DFT results

crystal & symmetry & case & functional & remark & energy relative to the P3m1 order with 33% unlike pairs [meV/atom] \\
\hline
MgZn2O3 & P3m1 & P3m1 order with 17% unlike pairs & AM05 & doubtful: it includes the strain energy of another functional's geometry & 2.887 \\
trigonal HgMgTe$_{3}$Zn & P3m1 & P3m1 order with 50% unlike pairs & PBEsol & - & 0.241 \\
trigonal ordered Ga$_{0.5}$Al$_{0.5}$N & P3m1 & P3m1 order with 50% unlike pairs & PET-OMat-S (machine-learned potential) & - & 0.917 \\
rhombohedral ordered Hg$_{0.5}$Zn$_{0.5}$Te & R3m & - & PBE & - & -0.010 \\
Ga2AlN3 & P3m1 & P3m1 order with 17% unlike pairs & HSE03 & doubtful: it includes the strain energy of another functional's geometry & -0.664 \\
trigonal CoO$_{2}$Zn & P3m1 & P3m1 order with 17% unlike pairs & SCAN & doubtful: it includes the strain energy of another functional's geometry & -0.381 \\
MgZnO2 & P3m1 & P3m1 order with 17% unlike pairs & PBEsol & - & 2.107 \\
trigonal Cd$_{2}$MgSe$_{3}$ & P3m1 & P3m1 order with 17% unlike pairs & rSCAN & doubtful: it includes the strain energy of another functional's geometry & -0.179 \\
trigonal CNbTa & P3m1 & P3m1 order with 50% unlike pairs & PET-OMat-S (machine-learned potential) & - & -0.169 \\
trigonal As$_{3}$GaIn$_{2}$ & P3m1 & P3m1 order with 17% unlike pairs & LDA & doubtful: it includes the strain energy of another functional's geometry & -0.304 \\
hexagonal AlGa$_{2}$P$_{3}$ & P6$_{3}$mc & - & PET-MAD-S 1.6+D3(BJ) (machine-learned potential) & - & 0.125 \\
trigonal ordered GaP$_{0.5}$As$_{0.5}$ & P3m1 & P3m1 order with 17% unlike pairs & GFN1-xTB (tight binding) & - & 2.346 \\